Calculations on a Ga atom (bonded to 4 O; 2.51 Å from the defect) at interstitial H (charge -1; as a hydroxyl; nearest metals Ga at 2.3 Å, Ga at 2.5 Å, In at 2.7 Å, In at 2.9 Å and Ga at 2.9 Å) in a-InGaZnO4 (cooling rate 3 K/ps) with LAK on r2SCAN geometries (remark: such values missed their lab check; a learned potential made the glass; it may ionize in a larger cell; metals trap two of the electrons, and in HSE06 such forms are almost never as stable as charge +1; includes a lasting rearrangement of the glass) yield a ⁷¹Ga quadrupole coupling constant (C_Q) of -16.8 MHz.